First-principles data

crystal; symmetry; system; theory; remark; energy of substitution [eV]
RhPt3Zn4; P4/mmm; Mg substituting for Zn, 1 in 16; DFT (PBEsol); -; -0.45
Rh₄CuAl₃; Pmmm, orthorhombic; Pt_Rh defect (next to 8 Al and 6 Rh), 1 in 16; DFT (r2SCAN); -; -0.01
magnesium selenate; Pnma, orthorhombic; P_O defect (site 3 of 3), 1 in 32; r²SCAN+D4; -; 5.25
D019 MoCo₃; -; Au_Mo defect, 1 in 6; MS-B86bl; doubtful: it includes the strain energy of another functional's geometry; 1.66
nickel gallate; Imma, orthorhombic; F_O defect (next to 3 Ga and 1 Ni), 1 in 16; r²SCAN+rVV10; not the ground state; 1.40
L12 TiPt₃; -; W_Ti defect, 1 in 8; DFT (r2SCAN); -; 3.65
Ga₅Al₃AsSb₇; Pmm2, orthorhombic; Cd_Al defect (site 2 of 3), 1 in 6; DFT (PBEsol); doubtful; 0.66
Fe7B3; P63mc; S substituting for B, 1 in 12; DFT (PBEsol); -; 0.35
Rb4HfTe4; I-42m; S substituting for Te, 1 in 16; TM; doubtful: it includes the strain energy of another functional's geometry; -0.78
2H-silver aluminate; -; Cr_Ag defect, 1 in 8; DFT (LDA); doubtful: it includes the strain energy of another functional's geometry; 2.63
Cs₃As₂Cl₉; P3̄m1, trigonal; Ba_Cs defect (site 2 of 2), 1 in 6; r²SCAN+D3(BJ)-ATM; -; -0.93
zinc telluride; P6₄22, hexagonal; W_Zn defect, 1 in 12; DFT (PBEsol); -; 4.37
bismuth-I; -; Cd_Bi defect, 1 in 32; DFT (PBEsol); doubtful; 0.66
Sr₂TaRuO₆; Fm3̄m, cubic; Bi_Ta defect, 1 in 4; r²SCAN-L; doubtful: it includes the strain energy of another functional's geometry; 8.70
Ba₂Ir₃AgSn₄; C222, orthorhombic; Bi_Sn defect (site 1 of 3), 1 in 12; optB86b-vdW; doubtful: it includes the strain energy of another functional's geometry; 0.57
TaNb₃Fe₈; R3m, rhombohedral; Co_Fe defect (site 2 of 4), 1 in 32; DFT (PBEsol); -; -0.02